First-principles data

1. BiHg$_3$SbS$_2$Cl$_8$ (Cm): SCAN (remark: doubtful: it includes the strain energy of another functional's geometry) Hg$_3$Bi$_2$S$_2$Cl$_8$–Hg$_3$Sb$_2$S$_2$Cl$_8$ mixing energy (C2/m endmembers as reference) 0.266 meV/atom